First-principles data

r²SCAN predicts that MnCoNi4 (Pmm2) (at 20 GPa) has a longest Mn bond length in the first coordination shell of 2.475 Å and a (V − V_0)/V_0 of -8.300 %.
GGA-PBEsol gives SrGeO2 (Pmmn) a static dielectric constant κ of 8.
GFN1-xTB (tight binding) predicts that Sn5Si3 (Cm) has a highest Γ-point phonon frequency of the simulation cell of 356.1 cm^-1.
r²SCAN+rVV10 gives Al3GaSb4 (P-43m) a volume of 29 A^3/atom.
AM05 predicts that Y2SiMoO8 (I-4) has a volume of 11 A^3/atom.
HSE predicts that Sc3CoAl3Ge2 (P-62m) (+1% biaxial strain in the (10-10) plane) has a volume of 17 A^3/atom.
PBEsol+DMFT predicts that Mo2Al3 (P4/m) has a maximum long-time d-shell magnetic moment in the paramagnetic phase of 0.154 μ_B, a maximum short-time (τ = 0) d-shell moment of 1.720 μ_B and a m*/m_band of 1.147.
optB88-vdW gives Ti2RuMoN4 (P-6m2) an electronic density of states near the Fermi level (within about 0.2 eV) of 0.565 states/eV per atom.
PET-MAD-S 1.6 (machine-learned potential) predicts that RbLi2As (Fm-3m) (remark: doubtful: the cell is unstable against strain in DFT) has a single-crystal elastic constant C11 of 69.29 GPa, a single-crystal elastic constant C12 of 4.91 GPa and a single-crystal elastic constant C44 of -17.05 GPa.
PET-OMat-S (machine-learned potential) gives Cd4HgSeTe4 (R3m) (remark: without LO-TO splitting) a highest phonon wavenumber at q = 0 (without LO–TO splitting) of 171 cm^-1.
r²SCAN predicts that AlScO3 (P2_1/m) has an average of the 7 shortest interatomic distances from the Al site of 2.111 Å.
SevenNet-0+D3(BJ) (machine-learned potential) predicts that BS (Fmm2) has a lowest q = 0 optical phonon frequency ν_opt (minus sign if imaginary) of 122.9 cm^-1.
GLLB-SC gives KAs4O6Br (P6/mmm) (on the lattice of KAs4O6Cl) a theoretical smallest direct gap of 5.517 eV.
HISS predicts that CaCdAl8O14 (C2) has a theoretical VBM–CBM gap of 6.2 eV.
GGA-PBEsol gives TaMoSi (Cmcm) a polycrystalline longitudinal sound velocity of 5.764 km/s, a transverse sound velocity v_t of the polycrystalline aggregate of 2.984 km/s and an elastic Debye temperature θ_D of 399.6 K.
HISS predicts that SrMgCu2Zn2 (P-3m1) (on the lattice of SrMgAu2Zn2) has a lowest q = 0 optical phonon frequency ν_opt (minus sign if imaginary) of 70.58 cm^-1.
GGA-PBEsol gives full-Heusler TiFe2Ge (Fm-3m) (on the lattice of TiFe2Si) (remark: without LO-TO splitting) a highest phonon wavenumber at q = 0 (without LO–TO splitting) of 325 cm^-1.
HSE predicts that CaMgAg (I4mm) has an avg. Fermi velocity v_F of 6.239 10⁵ m/s, a Voigt–Reuss–Hill shear modulus of 20.62 GPa, a polycrystalline Young's modulus (Hill) of 52.02 GPa, a single-crystal elastic constant C11 of 58.08 GPa, a single-crystal elastic constant C12 of 28.79 GPa and a single-crystal elastic constant C13 of 27.06 GPa.
r²SCAN predicts that ZnC4H4Se3S (P1) has a formation energy of 0.0 eV/atom.
r²SCAN predicts that Cr5Te (Cmmm) (at 8 GPa) has a volume of 12 A^3/atom.
SevenNet-0 (machine-learned potential) gives In3TiAl2Sb6 (Pmm2) (remark: without LO-TO splitting) a highest phonon wavenumber at q = 0 (without LO–TO splitting) of 276 cm^-1.
r²SCAN predicts that In3PAsSb (P3m1) has a formation energy of -0.3 eV/atom.
GGA-PBEsol predicts that YRuGa (P-62m) (remark: without LO-TO splitting) has a highest phonon wavenumber at q = 0 (without LO–TO splitting) of 260 cm^-1.
LDA gives Sc3SeS2 (Immm) an electronic density of states near the Fermi level (within about 0.2 eV) of 0.497 states/eV per atom.